AlOs (space group Pm-3m), Ti diffusion by exchange with a vacancy, from substitutional Ti on the Os sublattice plus an Os vacancy, the most stable pair having Ti on an Al site; r2SCAN (remark: this method missed its lab check; an upper bound); Q at fixed vacancy concentration: 2.61 eV